Simulation summary

The (11-22) surface of BaPtBi in P-6m2 was studied in r²SCAN, where its surface formation energy equals 0.6 J/m2.